Simulation summary

Within r2SCAN on r2SCAN+rVV10 geometries, 2H-MoSe2 (P63/mmc) with Sb on 6.25% of the Se sites (2.0×10²¹ cm⁻³) (bulk layered crystal, periodic array of neutral dopants, at the undoped r2SCAN+rVV10 lattice) (remark: the same calculation in HSE06 missed its lab check) is found to have a change from spin-orbit coupling in the optical effective mass (undoped host with as many holes in rigid bands) of 5 %.